Computed values

1. GaAlNp in P6$_{3}$/mmc: HSE06 hybrid DFT (remark: doubtful: it includes the strain energy of another functional's geometry) energy relative to the P6/mmm order with 20% unlike pairs -8.031 meV/atom